Calculated properties

Formula	Symmetry	Method	Result
Tm6MnGe2S14	P3	r²SCAN	V/N 21 Å3/atom
NaH2AsO4·H2O	P2_12_12_1	r²SCAN	largest eigenvalue of κ_lat (r2SCAN, phonon BTE, T = 300 K) 1.72 W/(m K)
Ba3IrN3	P63/m	r2SCAN, with independent particles	imaginary part of the film's refractive index at 193 nm 1.15; 193 nm refractive index (RI) of the film 1.93
YBiSe2	R-3m	r2SCAN+rVV10	density 6.15 g/cm³; E_compound − E_competing phases 175 meV/atom; cohesive energy per atom 4.36 eV/atom; DOS at EF 0.18 per eV per atom
Ti3GeO8	P2/m	r2SCANh	calculated direct gap Eg^dir 2.92 eV; calculated band gap with SOC 2.92 eV; density 4.74 g/cm³; E_compound − E_competing phases 17 meV/atom
LaYO2(O2)	Cm	HSE	calculated bandgap energy 5.5 eV
CuAuS	Cmcm	r²SCAN	density 7.86 g/cm³; E_compound − E_competing phases 40 meV/atom; cohesive energy per atom 3.58 eV/atom
AgInGeSe4	I-4	r2SCAN with the gap of HSE06, with independent particles	max. principal RI (λ = 1310 nm) 2.83
Y2Ga3Ge	Pmm2	r²SCAN	incompressibility 85 GPa
LiSrN	P4_2/mmc	PBEsol, on the structure from B3LYP	electronic dielectric constant calculated with PBEsol 6.82
Ti2PbC MAX phase	-	r²SCAN	net magnetic moment μ 0.0 μB/atom
La3FeO6	Cmc2_1	r2SCANh	V/N 16 Å3/atom